{"compound": "hexagonal boron nitride", "system": "H interstitial complexed with Mg at the B position, at the measured lattice, charge -1, spin 1/2, about Cs symmetry, nucleus: N with 1 H at 1.02 Å, 2 B at 1.44 Å and 1 Mg at 2.17 Å, 3.69 Å from the atom with the most spin", "method": "PBEsol on HSE06 geometries", "remark": "this charge is never the stable one", "a_iso(¹⁴N) [MHz]": 8.32, "¹⁴N dipolar HFCC A_dip (A∥ = A_iso + 2A_dip) [MHz]": 1.34, "¹⁴N NQCC [MHz]": -1.32, "N↑ − N↓ in the atom's Voronoi cell [electrons]": 0.026}